PET-OMAD-S (machine-learned potential) gives Pt4GeSi3 (Pmc2_1, #26) (+2% uniaxial strain along [010]) an energy relative to the unstrained cell of 3.064 meV/atom and a uniaxial stress, positive in tension of 3.265 GPa.